First-principles data

* Ac4AsS3 (I4/mmm): DFT-r2SCAN spectral width of the transparent region above the lowest plasmon frequency 0.18 eV, bandwidth of hyperbolic dispersion 0.00 eV, chroma C* 43, lightness index L* 42, a* 43, b* (yellowness/blueness) 3